Computed values

crystal & space group & method & mean atomic volume [Å³ per atom] \\
\hline
TiRu₂Pt₂Al₃ & P4mm & r²SCAN & 14.1 \\